Calculations on Fe2Co8Ni5Pd (space group Cm) with PBEsol yield a density of electronic states g(E) within roughly 0.4 eV on either side of the Fermi level of 1.108 states/eV per atom, a spin polarization near the Fermi level of -59.92 %, a max. atomic spin moment ms of 2.521 Bohr magnetons and a formation energy referenced to the Pm phases of FeCo4Pd3 and FeCo4Ni3 of 5.529 meV per atom.
With HISS, we obtain for a (110)-oriented surface of Ga4 Mg5 Zn1 (space group P4/mmm, no. 123) (d_slab = 9.3 Å) (remark: doubtful: it includes the strain energy of another functional's geometry) a specific surface energy of 0.6 J m-2.
Calculations on a (100) film of Co2 Ni1 Ta1 (about 9 Å thick, with iridium in place of the outermost cobalt) with r²SCAN yield a calculated band gap of 0.0 eV.
Calculations on Sn_Ga (site 2 of 2) in Cu1 Ga2 Rh4 Zn1 (space group P4/mmm, no. 123) (1/8 substitution) with r²SCAN yield a ΔE_sub of 0.4 eV.
Calculations on Ni2 Pt3 Ru1 (space group Amm2, no. 38) with PBEsol+DMFT yield a largest screened d-shell local moment in the paramagnetic phase of 0.389 Bohr magnetons, a largest instantaneous d-shell magnetic moment of 1.659 Bohr magnetons and a mass enhancement factor of 1.507.
Calculations on Al substituting for Li in MgLi3 (space group Pm-3m) (1 in 24) with PBEsol yield a unit-cell edge length a of 4.275 angstrom, an avg. dopant–NN distance (12 neighbors) of 2.958 angstrom and a change in average atomic volume of -1.813 %.
With WC, we obtain for Nb2 Ru1 (space group I4/mmm, no. 139) a density of electronic states g(E) within roughly 0.4 eV on either side of the Fermi level of 0.908 states/eV per atom.
With r²SCAN, we obtain for a (100) film of Mo4 Nb3 W4 (film thickness ~14 Å, plane indexed on the ordered lattice, Co replacing the outermost W atoms) (remark: doubtful) a net magnetization of 0.3 μB/atom.
With HSE06, we obtain for a (101) film of Ta5W4Zn (about 13 Å thick ({510} on the underlying cubic axes), with V for the outermost Ta) a net magnetization of 0.1 μB/atom.
With PBEsol, we obtain for a (11-20)-oriented surface of Al1 Ru4 Ta2 Ti1 (space group R-3m, no. 166) (d_slab = 8.7 Å) a calculated band gap of 0.0 eV.
Calculations on a neutral O interstitial in Ca2Ag4ZnAl3 (space group P-4m2) (30-atom cell) with LDA yield a density of electronic states g(E) within roughly 0.4 eV on either side of the Fermi level of 0.442 states/eV per atom.
With PBEsol, we obtain for Cs2 Rb1 S2 Se2 Ta1 (space group Fmm2, no. 42) a polycrystalline longitudinal sound velocity of 2.299 km/s, a transverse sound velocity vt of the polycrystalline aggregate of 1.092 km/s and a Debye temperature derived from elastic moduli of 110.5 K.
With PBE0, we obtain for CsHgBiF6 (space group P312) a calculated widest band gap in the vicinity of the Fermi level of 5.688 eV and a calculated gap between the highest occupied and lowest unoccupied levels of 5.688 eV.
With PBEsol, we obtain for W substituting for Mo in SrMo6Se8 (space group R-3) (1 in 12) a ΔE_sub of 0.5 eV.
Calculations on La3IrO7 (space group Cmcm) with PBEsol (remark: doubtful) yield a spin polarization near the Fermi level of -36.94 %.
With HSE06, we obtain for Zn substituting for Pd (15-fold site) in V3Pd4 (space group Cmmm) (1 in 16) (remark: doubtful: it includes the strain energy of another functional's geometry) a ΔE_sub of -0.5 eV.